Computed values

r2SCAN+rVV10 predicts that a surface Mo atom (bonded to 10 Mo, and to O of the adsorbate; 0.4 Å above the adsorbate-free surface's top heavy atom) beside intact adsorbed MoO2Cl2 on clean Mo(110) surface (0.89 nm⁻² coverage) (remark: partly dissociated, with a bond stretched by over 18%; at best metastable, as a reacted form is lower) has a shortest bond length Mo-Mo of 2.72 Å, a longest bond length Mo-Mo of 3.35 Å and a bond length Mo-O (to the adsorbate) of 1.91 Å.